Simulation summary

Bi6Mo2TeO18 [P1]; a switching path (energies and Berry phases in r2SCAN); intrinsic coercive field 5.3 MV/cm
Sn5P12S5 [P21]; a switching path (energies and Berry phases in r2SCAN+rVV10); intrinsic coercive field 15.6 MV/cm
LiScTi2O6 [R3]; a switching path (energies and Berry phases in r2SCAN); intrinsic coercive field 18.0 MV/cm
Bi2Ge4Se7 [Cm]; a switching path (energies and Berry phases in r2SCAN+D4); intrinsic coercive field 5.0 MV/cm
Na2TiMoO6 [R3]; a switching path (energies and Berry phases in r2SCAN+U); intrinsic coercive field 4.7 MV/cm
MoWO6 [P1]; a switching path (energies and Berry phases in r2SCAN+U); intrinsic coercive field 39.8 MV/cm
Zn3CaO4 [Pmn21]; a switching path (energies and Berry phases in r2SCAN); intrinsic coercive field 10.8 MV/cm
NbSe2I2 [C2/m]; a symmetry test for polarity (on r2SCAN+D4's structure); intrinsic coercive field 0 MV/cm
tetragonal SnTiO3; a switching path (energies and Berry phases in r2SCAN+U); intrinsic coercive field 15.2 MV/cm